Calculated properties

Q: What does r²SCAN give for the (0 0 1) surface plane of In$_{36}$GaBi$_{35}$O (Cm)?
A: The surface energy γ is 0.1 J/m2.

Task: estimate the r²SCAN result for the (1 0 1) surface plane of Ti$_{2}$OsIr$_{2}$Ge$_{2}$ (I-42d) (remark: may be polar).
Answer: surface energy γ 2.1 J/m2

Task: estimate the r²SCAN result for the (2 1 1) surface plane of Hg$_{4}$Ge$_{23}$ (Pm-3n) (remark: may be polar).
Answer: surface energy γ 0.9 J/m2

Task: estimate the r2SCAN+D4 result for the (001) surface of Nb2Sb3S4 (P-1).
Answer: surface energy γ 0.1 J/m2

Q: What does r²SCAN give for the (3-2-12) surface of Ir4SnSb3 (R3)?
A: The surface energy γ is 0.8 J/m2.

Q: What does r2SCAN+rVV10 give for the (3 1 -3) surface plane of AgHg$_{2}$InS$_{4}$ (Cm)?
A: The surface energy γ is 0.4 J/m2.

Task: estimate the r²SCAN result for the (110) surface of Ga3AlN4 (I-42m).
Answer: surface energy γ 2.2 J/m2

Q: What does r²SCAN give for the (112) surface of NiScO3 (P21/c)?
A: The surface energy γ is 1.4 J/m2.

Task: estimate the r²SCAN result for the (0001) surface plane of Hf$_{4}$OsIrPd$_{2}$Sn$_{2}$AsTe (R3m) (remark: may be polar).
Answer: surface energy γ 1.5 J/m2

Q: What does r²SCAN give for the (210) surface of TiTaN2 (P4/mmm)?
A: The surface energy γ is 1.8 J/m2.

Task: estimate the r²SCAN result for the (4 0 1) surface plane of Ba$_{4}$Cu$_{5}$Ag (C2/m).
Answer: surface energy γ 0.4 J/m2

Q: What does r²SCAN give for the (0 0 1) surface plane of Zr$_{15}$GeO$_{32}$ (I-42m)?
A: The surface energy γ is 1.4 J/m2.

Task: estimate the r²SCAN result for the (2 0 -1) surface plane of Zn$_{3}$Ga$_{10}$GeAs$_{14}$ (C2).
Answer: surface energy γ 0.7 J/m2

Q: What does PBEsol give for the (6 0 1) surface plane of ZrPt$_{5}$Al (C2/m)?
A: The surface energy γ is 2.2 J/m2.

Task: estimate the r2SCAN+rVV10 result for the (1 0 1) surface plane of Ta$_{2}$FeCoGeSb (I2$_{1}$2$_{1}$2$_{1}$) (no spin).
Answer: surface energy γ 2.7 J/m2

Q: What does r²SCAN give for the (1 1 1) surface plane of Ti$_{2}$Ge$_{3}$Si (C222$_{1}$)?
A: The surface energy γ is 1.4 J/m2.

Q: What does r2SCAN+rVV10 give for the (1 2 0) surface plane of Cs$_{2}$GeCl$_{4}$ (Fmm2)?
A: The surface energy γ is 0.2 J/m2.

Q: What does r2SCAN+rVV10 give for the (40-1) surface of Bi4Te5S (Cm)?
A: The surface energy γ is 0.3 J/m2.

Q: What does r2SCAN+rVV10 give for the (10-13) surface of La3Bi2Se (P-3m1)?
A: The surface energy γ is 0.8 J/m2.

Task: estimate the r²SCAN result for the (0 1 0) surface plane of YPbSnGe (Cmcm).
Answer: surface energy γ 0.5 J/m2

Q: What does r²SCAN give for the (2 0 -3) surface plane of Sc$_{3}$Zr$_{4}$Ir$_{4}$Cu$_{3}$Sn$_{3}$Sb$_{4}$ (C2) (remark: may be polar)?
A: The surface energy γ is 1.7 J/m2.

Q: What does r2SCAN+rVV10 give for the (1 0 2) surface plane of CuHgZnAlTe$_{4}$ (I-4)?
A: The surface energy γ is 0.5 J/m2.

Q: What does r²SCAN give for the (1 1 2) surface plane of CeHfO$_{4}$ (I4$_{1}$/a)?
A: The surface energy γ is 1.0 J/m2.

Q: What does r²SCAN give for the (1 1 0) surface plane of Ni$_{2}$Pd$_{3}$ (C2/c)?
A: The surface energy γ is 1.8 J/m2.

Q: What does r²SCAN give for the (20-21) surface plane of LiTa$_{2}$B$_{6}$ (P6/mmm)?
A: The surface energy γ is 2.9 J/m2.

Task: estimate the r2SCAN+rVV10 result for the (1 1 2) surface plane of Sr$_{2}$CaWO$_{6}$ (P2$_{1}$/c).
Answer: surface energy γ 1.4 J/m2

Q: What does r²SCAN give for the (1 0 1) surface plane of GeO$_{2}$ (Pbcn)?
A: The surface energy γ is 1.5 J/m2.

Task: estimate the r²SCAN result for the (0001) surface plane of PrPa$_{2}$O$_{6}$ (P-3m1).
Answer: surface energy γ 1.1 J/m2

Q: What does r²SCAN give for the (1 1 0) surface plane of GaNb$_{3}$O$_{9}$ (Pmc2$_{1}$)?
A: The surface energy γ is 0.9 J/m2.

Q: What does r²SCAN give for the (1 -1 2) surface plane of SrYMgTaO$_{6}$ (P-1)?
A: The surface energy γ is 1.3 J/m2.

Task: estimate the r²SCAN result for the (0 0 1) surface plane of ScW$_{2}$Mo (P4/nmm).
Answer: surface energy γ 0.9 J/m2

Task: estimate the r2SCAN+rVV10 result for the (110) surface of Li2CdSiTe4 (C2/m) (remark: perhaps lowered by a distortion).
Answer: surface energy γ 0.3 J/m2